r2SCAN meta-GGA run on ScZnCH (space group R3̄m) finished: enthalpy of formation = -0.32 eV per atom
r2SCAN meta-GGA run on Rh1 S4 Sc1 Sr1 (space group P2₁/m) finished: enthalpy of formation = -1.69 eV per atom
r2SCAN meta-GGA run on Ca2 O5 Sc2 (space group P2₁/m) finished: enthalpy of formation = -3.52 eV per atom
r2SCAN meta-GGA run on Na4 S1 Se4 W1 (space group P2₁/c) finished: enthalpy of formation = -0.97 eV per atom
HSE06 hybrid DFT run on Ni1 O6 Ru1 Ta1 (space group Cmmm) finished: enthalpy of formation = -1.83 eV per atom
r2SCAN meta-GGA run on Ba2 Be1 O5 Sr2 (space group P2₁/m) finished: enthalpy of formation = -2.84 eV per atom
r²SCANh run on PbTiO₃ (PTO) (space group P2/c) finished: enthalpy of formation = -2.50 eV per atom [experiment: PbTiO3 (macedonite, P4mm): formation enthalpy = -1198.7 kJ/mol (298.15 K)]
r2SCAN meta-GGA run on F6 Nb1 Y1 (space group Fm3̄m) finished: enthalpy of formation = -3.65 eV per atom
r2SCAN meta-GGA run on Fe1 La1 Si2 (space group Cmcm) finished: enthalpy of formation = -0.58 eV per atom
r²SCAN+rVV10 run on Ga2 La1 P3 (space group P1̄), without spin polarization finished: enthalpy of formation = -0.80 eV per atom
r2SCAN meta-GGA run on Co8 Mg1 Ru3 (space group P3̄m1) finished: enthalpy of formation = 0.21 eV per atom
HSE06 hybrid DFT run on Bi1 Cs4 Cu6 F22 Sb1 (space group Cm) finished: enthalpy of formation = -2.25 eV per atom
r²SCAN+rVV10 run on La2 Ni1 S5 Zn1 (space group P4/ncc) finished: enthalpy of formation = -1.54 eV per atom
r²SCAN+rVV10 run on monoclinic niobium ditelluride (space group C2/m) finished: enthalpy of formation = -0.53 eV per atom
r²SCAN+rVV10 run on As1 Cr1 F1 Mn1 (space group P2/m) finished: enthalpy of formation = -1.21 eV per atom
r2SCAN meta-GGA run on Mn1 Na1 P1 (space group R3̄m) finished: enthalpy of formation = -0.57 eV per atom